Computed values

formula; case; functional; remark; electric quadrupole coupling constant C_Q of the O-17 nucleus [MHz]
amorphous InGaZnO4 with a low mass density of 4.75 g cm⁻³; O atom (bonded to 2 In and 1 Ga at 1.82 to 2.15 Å), no defects, quench #2; r2SCAN with semicore states; "such values missed their lab check; a learned potential made the glass"; 4.86